compound & system & theory & remark & thermochemical onset at 0 K [eV] \\
\hline
electron-impact dissociative attachment of BBr$_2$ gas forming BBr and Br⁻ & - & PBE0-D3(BJ)//ωB97X-D3(BJ) & not checked against measurements & -0.17 \\
gas-phase dissociative ionization e⁻ + HfCpF2 → HfF2⁺ + Cp + 2 e⁻ & - & r2SCAN-D4//ωB97X-D3(BJ) & not checked against measurements & 11.91 \\
the gas-phase dissociative ionization e⁻ + Rh(OH)2 → Rh(OH)⁺ + OH + 2 e⁻ & - & ωB97M-V//ωB97X-D3(BJ) & not checked against measurements; a ground state's spin is unsure & 11.64 \\
the gas-phase dissociative electron attachment e⁻ + SnF3Cl → SnF3⁻ + Cl & - & r2SCAN-D4//ωB97X-D3(BJ) & not checked against measurements & -0.49 \\
gas-phase dissociative electron attachment e⁻ + Ir(EtCp) → Ir⁻ + EtCp & - & r2SCAN-D4//ωB97X-D3(BJ) & not checked against measurements & 1.48 \\
reaction TaO$_2$I(g) + e⁻ → TaO$_2$⁺(g) + I(g) + 2e⁻ & - & CCSD(T)//ωB97X-D3(BJ) & not checked against measurements & 11.70 \\
the gas-phase dissociative electron attachment e⁻ + CH2FCH=CH2 → CH2FCHCH⁻ + H & parent molecule: 3-fluoropropene & ωB97M-V//ωB97X-D3(BJ) & not checked against measurements & 3.51 \\
electron-impact dissociative attachment of C$_5$F$_{10}$O gas forming CF$_3$C(O)C(CF$_3$)$_2$ and F⁻ & parent molecule: perfluoro(3-methyl-2-butanone) & B2GP-PLYP-D3(BJ)//ωB97X-D3(BJ) & not checked against measurements & 1.03 \\
e + ReCl → Re+ + Cl- + e (ion-pair production, gas phase) & - & B2GP-PLYP-D3(BJ)//ωB97X-D3(BJ) & not checked against measurements; includes a large, rough spin-orbit shift; a ground state's spin is unsure & 7.67 \\
the gas-phase dissociative electron attachment e⁻ + TeO(OH) → TeO + OH⁻ & - & ωB97M-V//ωB97X-D3(BJ) & not checked against measurements & 1.03 \\
Bi–Cl bond scission on electron attachment to gas-phase BiCl giving Bi⁻ and neutral Cl & - & CCSD(T)//ωB97X-D3(BJ) & not checked against measurements & 1.90 \\
polar dissociation of an isolated InHF$_2$ molecule to InHF⁺ and F⁻ by electron impact & - & CCSD(T)//ωB97X-D3(BJ) & not checked against measurements & 9.17 \\
reaction SnH$_3$(SH)(g) + e⁻ → SnH$_2$(SH)⁺(g) + H(g) + 2e⁻ & - & CCSD(T)//ωB97X-D3(BJ) & not checked against measurements & 10.41 \\
dissociative electron attachment to gas-phase SnCl$_2$(py) yielding Cl⁻ and SnCl(py) & py: pyridine & r2SCAN-D4//ωB97X-D3(BJ) & not checked against measurements & 0.45 \\
gas-phase dissociative electron attachment e⁻ + ZnEt2(SMe2) → ZnEt(SMe2) + C2H5⁻ & - & PBE0-D3(BJ)//ωB97X-D3(BJ) & not checked against measurements & 3.11 \\
gas-phase dissociative ionization e⁻ + HfCl3(OPh) → HfCl3 + OPh⁺ + 2 e⁻ & - & r2SCAN-D4//ωB97X-D3(BJ) & not checked against measurements & 13.21 \\